Calculated properties

As1 In2 Li4 Sb1 [Pmma, no. 51], superlattice with 2/2 periodicity
functional: PBEsol
remark: doubtful
electronic density of states near the Fermi level (within about 0.4 eV): 0.314 states/eV per atom

Ga1 In1 Se2, two-dimensional structure, 180°-twisted bilayer, Se-on-In stacking
functional: HSEsol
calculated direct gap E_g,dir: 1.844 eV

In2 Te3, two-dimensional structure, bilayer, parallel stacking, Te over Te
functional: PBE+D3(BJ)
electronic density of states near the Fermi level (within about 0.2 eV): 0.420 states/eV per atom
binding energy per unit area between the two layers: 0.242 J m-2

WNbMo2 [Fm-3m]
functional: PBE
ρ_calc: 11.90 g/cc
average nearest-neighbor distance ⟨d_NN⟩: 2.769 Å
lattice parameter a: 6.395 Å
average distance d_avg from W to the 8 nearest atoms: 2.769 Å

Hf1 N2 Zr1 [C2/m, no. 12]
functional: PBE
electronic density of states near the Fermi level (within about 0.4 eV): 0.320 states/eV per atom

Ge1 O8 Si1 Sn2 [I-4, no. 82]
functional: r²SCAN
effective mass of electrons: 0.24 m_e

Al2 Ga1 In1 P4 [Pm, no. 6], superlattice with 1/1 periodicity
functional: LDA
average distance d_avg from Ga to the 4 nearest atoms: 2.370 Å
average distance d_avg from In to the 4 nearest atoms: 2.491 Å

C1 Hf4 N1 [I-4m2, no. 119]
functional: LDA
volume: 15.3 Å³ per atom

Ga2 P1 Sb1 [Cm, no. 8]
functional: PET-OMAD-S (machine-learned potential)
formation enthalpy: -0.20 eV atom⁻¹

Ge6 Pb1 Si4 Sn1 [Pmm2, no. 25], superlattice with 1/1 periodicity
functional: PBEsol
average distance d_avg from Pb to the 4 nearest atoms: 2.679 Å

Ni1 Si1 V6 [Pm-3, no. 200], superlattice with 1/1 periodicity
functional: LDA
magnetic moment per atom: 0.00 Bohr magnetons per atom

Cd1 Pb3 S4 [R-3m, no. 166]
functional: PBEsol
remark: doubtful
effective mass of electrons: 0.24 m_e